According to GGA-PBEsol, Li$_{2}$Ga$_{2}$Se$_{3}$S (space group Cm, No. 8) ((001) biaxial strain, ε$_{∥}$ = +2%, ε$_{⊥}$ = 0) has a theoretical band gap of 0.0 eV.
At the MACE-MPA-0 (machine-learned potential) level, NbZrV2Si4 (space group Pmm2) shows a mean atomic volume of 15 Å^3/atom.
At the r²SCAN level, In$_{3}$As$_{2}$Sb (space group P1, No. 1) (under biaxial strain of +0.75% in the (010) plane) shows a mean atomic volume of 31 Å^3/atom.
According to GW (G0W0@PBE), GaAl$_{2}$Sb$_{3}$ (space group P3m1, No. 156) (at a pressure of 1 GPa) has a theoretical band gap of 1.1 eV.
At the HSE06@PBE level, otavite (CdCO$_{3}$) (space group R$\bar{3}$c, No. 167) shows a theoretical minimum direct band gap of 5.471 eV.
According to GGA-PBE, Ni$_{5}$Zn$_{4}$Ga (space group P4/m, No. 83) (remark: without LO-TO splitting) has a highest Γ-point phonon frequency of 240 1/cm.
At the LDA level, Hg$_{6}$SSe$_{5}$ (space group Cm, No. 8) shows a theoretical band gap of 0.0 eV.
According to AM05, monoclinic ZrO$_{2}$ (space group P2$_{1}$/c, No. 14) (under biaxial strain of +0.75% in the (001) plane) (remark: doubtful) has an orientationally averaged effective hole mass (harmonic average) of 2.442 m0.
According to LDA, ordered TiSe$_{0.5}$S$_{0.5}$ (space group Pmc2$_{1}$, No. 26) has a formation enthalpy of -1.5 eV atom⁻¹.
At the SCAN level, Cs$_{2}$MnTe$_{2}$ (space group Ibam, No. 72) shows a maximum local spin moment of 4.398 Bohr magnetons.
At the PET-MAD-S 1.6 (machine-learned potential) level, rutile GeO$_{2}$ (space group P4$_{2}$/mnm, No. 136) ((001) biaxial strain, ε$_{∥}$ = +1%, ε$_{⊥}$ = 0) shows an E$_{strained}$ − E$_{unstrained}$ of 2.685 meV/atom and an average in-plane normal stress (+ tensile, − compressive) of 4.471 GPa.
According to GGA-PBEsol, Mn$_{3}$PtAs (space group P$\bar{4}$m2, No. 115) has a formation enthalpy of 0.3 eV atom⁻¹.
At the GGA-PBE level, a 2D sheet of MgSiS$_{3}$ shows an electronic DOS in a window of about ±0.2 eV centered on the Fermi energy of 0.330 states/eV per atom.
At the PBE+D3(BJ) level, W$_{3}$MoS$_{7}$Se (space group P3m1, No. 156) (-1% [1$\bar{1}$00] uniaxial strain) (remark: doubtful) shows an electron band mass of 0.57 m0.
According to PBE+D3(BJ), TiReS$_{2}$Se$_{2}$ (space group P$\bar{6}$m2, No. 187) (under biaxial strain of -2.25% in the (0001) plane) has an a-axis lattice constant of 3.235 angstrom, a lattice constant c of 11.83 angstrom, a theoretical density of 7.067 g/cm3, an avg. NN distance r$_{NN}$ of 2.464 angstrom, a min. Re–1NN distance of 2.523 angstrom and a longest Re–X distance (X = first-shell neighbor) of 2.523 angstrom.
At the GGA-PBEsol level, Na$_{6}$SbBi (space group P$\bar{6}$m2, No. 187) shows an a-axis lattice constant of 5.358 angstrom, a lattice constant c of 9.531 angstrom, a theoretical density of 3.284 g/cm3, an avg. NN distance r$_{NN}$ of 3.121 angstrom, a min. Bi–1NN distance of 3.093 angstrom and a longest Bi–X distance (X = first-shell neighbor) of 3.491 angstrom.
At the GGA-PBEsol level, a 2D sheet of MoSSe (under an in-plane biaxial strain of -1%) (remark: doubtful) shows an IP of 5.3 eV.
Experimentally, FeSi (phase not stated) has a saturation moment per atom of 0.1 μB (5 K, disordered alloy, per Fe atom, magnetisation measurements). According to revPBE, FeSi (space group P6/mmm) has a magnetization M of 0.6 μB/atom.
At the PET-OMAD-S (machine-learned potential) level, Mo2S3Se (space group P3m1) (remark: doubtful: it includes the strain energy of another functional's geometry) shows a formation enthalpy of -0.9 eV atom⁻¹.
According to GGA-PBEsol, Pd5GaAs (space group P4/mmm) (+0.5% uniaxial strain along [110]) has a mean lateral strain ε$_{lat}$ of -0.153 %.
According to GGA-PBEsol, Ga$_{7}$P$_{6}$As (space group Cm, No. 8) (remark: without LO-TO splitting) has a highest Γ-point phonon frequency of 378 1/cm.
As measured, GaNi (Pm-3m) has a = 2.886 Å (B2). At the GGA-PBE level, B2 GaNi (space group Pm$\bar{3}$m, No. 221) shows a theoretical density of 8.580 g/cm3, an avg. NN distance r$_{NN}$ of 2.527 angstrom, an a-axis lattice constant of 2.918 angstrom and an average distance from the Ga site to its 8 nearest neighbors of 2.527 angstrom.
According to PET-OMat-S (machine-learned potential), PtNi$_{3}$GeSi$_{3}$ (space group Pm, No. 6) (remark: without LO-TO splitting) has a highest Γ-point phonon frequency of 386 1/cm.
In the lab, TiO2 (phase not stated) shows a Debye temperature of 758 K (approximate). At the GGA-PBEsol level, TiO$_{2}$(B) (space group C2/m, No. 12) shows an elastic Debye temperature θ$_{D}$ of 608.7 K.
At the r²SCAN level, ordered Ta$_{0.5}$Nb$_{0.5}$Co$_{2}$ (space group P$\bar{6}$m2, No. 187) (spin-restricted) (remark: doubtful: it includes the strain energy of another functional's geometry) shows an energy relative to the ferromagnetically initialized state of 59.31 meV per Co atom.
At the rigid-ion Morse (force field) level, GeSi$_{2}$O$_{6}$ (space group C2, No. 5) shows a mean atomic volume of 14 Å^3/atom.
According to LDA, La2Zn17 (space group R-3m) (+0.75% uniaxial strain along [1-100]) has an electronic DOS in a window of about ±0.4 eV centered on the Fermi energy of 0.262 states/eV per atom.
According to GW (G0W0@PBE), ordered Sn$_{0.125}$Si$_{0.875}$ (space group P$\bar{4}$3m, No. 215) has a theoretical band gap of 0.6 eV.
At the GFN1-xTB (tight binding) level, SnSi$_{5}$C$_{6}$ (space group P3m1, No. 156) shows an electron band mass of 0.84 m0.
At the WC level, VNbC$_{2}$ (space group P$\bar{6}$m2, No. 187) (at a pressure of 5 GPa) shows a magnetization M of 0.1 μB/atom.
According to PET-MAD-S 1.6 (machine-learned potential), TaIrSi$_{2}$ (space group Pmn2$_{1}$, No. 31) has a lowest ω$_{opt}$(Γ) (< 0 if imaginary) of 68.09 1/cm.
According to PET-OMAD-S (machine-learned potential), Nb2Ge3C5 (space group R3m) has a C$_{44}$ of 52.35 GPa, a Poisson's ratio from the Hill-averaged bulk and shear moduli of 0.306, a polycrystalline longitudinal sound velocity of 6.857 km s⁻¹, a v$_{t}$ (polycrystal) of 3.627 km s⁻¹ and an elastic Debye temperature θ$_{D}$ of 515.4 K.